Simulation summary

PtS2Cl2 (C2/m), sheet, 2 layers | rVV10 | E_vac − E_CBM: 6.27 eV
(1 1 0)-oriented MoGaO3 surface (C2/c, #15), 13.4 Å thin film | r2SCAN+rVV10 (remark: not the ground state) | E_vac − E_CBM: 3.77 eV
MnTe2S6 (C2/m, #12), nanosheet, number of layers: 2 | rVV10 | E_vac − E_CBM: 5.60 eV
(0 1 0)-oriented NaAuSe2 surface (P21/c, #14), 8.4 Å thin film | DFT-r2SCAN | E_vac − E_CBM: 4.54 eV
ordered W0.4Mo0.6Se2, nanosheet | DFT-HSE06 | E_vac − E_CBM: 3.64 eV
(0 0 1)-oriented B-ditantalum pentoxide surface (C2/c, #15), 8.0 Å thin film | HSEsol | E_vac − E_CBM: 5.10 eV; vs experimental value: Ta2O5 (phase not stated): electron affinity = 3.3 eV
(1 0 0)-oriented TaIrO4 surface (C2/m, #12), 17.8 Å thin film | r2SCAN+D3(BJ)-ATM | E_vac − E_CBM: 5.46 eV
IrAsTe, (010)-cut slab, roughly 12 Å in thickness, outermost Te sites occupied by Se | optB88-vdW | E_vac − E_CBM: 4.71 eV
(0 1 0)-oriented double perovskite Ca2FeOsO6 surface, 5.5 Å thin film | DFT-PBEsol (remark: doubtful) | E_vac − E_CBM: 4.12 eV
(0 1 0)-oriented ordered In0.6Ga0.4P0.2As0.8 surface (Cm, #8), 8.3 Å thin film | r2SCAN+rVV10 | E_vac − E_CBM: 3.86 eV
(1 1 0)-oriented ordered GaP0.5As0.5 surface (Pca21, #29), 9.6 Å thin film | DFT-HSE06 | E_vac − E_CBM: 4.02 eV
mercury(II) sulfide (HgS) (P42/mnm, #136), (1 0 1) face, 14.4 Å thin film | r2SCAN-L | E_vac − E_CBM: 3.74 eV
scheelite-type strontium chromate(VI), (0 0 1) face, 12.3 Å thin film | DFT-PBEsol | E_vac − E_CBM: 4.69 eV
(11-20)-oriented SrZnBiH surface (P3m1, #156), 9.0 Å thin film | DFT-r2SCAN | E_vac − E_CBM: 2.75 eV
LaTaN2O (P21/m), (010) surface, 7.8 Å film | DFT-HSE06 | E_vac − E_CBM: 1.41 eV
(1 0 0)-oriented Ag2AlBSe4 surface (I-4, #82), 11.5 Å thin film | HSE03 | E_vac − E_CBM: 4.73 eV
ZrSnS4, neutral Zr vacancy defect (VZr) in a sheet, supercell size: 36 atoms | r2SCAN+D3(BJ)-ATM (remark: doubtful) | E_vac − E_CBM: 5.08 eV
(1 0 0)-oriented Fr4OCl2 surface (I4/mmm, #139), 14.5 Å thin film | DFT-HSE06 | E_vac − E_CBM: 1.39 eV
(10-10)-oriented Cd3SSeTe surface (P63mc, #186), 7.5 Å thin film | DFT-PBEsol | E_vac − E_CBM: 4.26 eV
InGaSSe2 (R3m, #160), nanosheet, number of layers: 3 | HSE06+D3(BJ) (remark: doubtful: the run may have ended in a false, metastable or unconverged electronic or spin state) | E_vac − E_CBM: 3.87 eV
Sb2Te5 (C2/m, #12), nanosheet, number of layers: 3 | rVV10 | E_vac − E_CBM: 4.58 eV
RbKNaSb (P-3m1), (10-10) surface, 4.9 Å film | DFT-r2SCAN | E_vac − E_CBM: 1.30 eV
Ge3SeTe2 (P3m1), (11-20) surface, 4.1 Å film | BEEF-vdW | E_vac − E_CBM: 4.21 eV
Pb4SnS5 (I4/m), (110) surface, 6.6 Å film | DFT-PBEsol | E_vac − E_CBM: 3.34 eV